Q: What does DFT-PBEsol give for tetragonal HfNi2Cu(100) surface (I4/mmm) (3.8 Å film)?
A: The theoretical band gap is 0.00 eV.